Computed values

compound & space group & functional & formation energy [eV atom⁻¹] \\
\hline
tetragonal CuBiSeO & P4/nmm, tetragonal & SevenNet-0 (machine-learned potential) & -0.68 \\
orthorhombic Sn$_{3}$Ni$_{3}$Ti$_{2}$Hf & Imm2, orthorhombic & DFT-PBE & -0.56 \\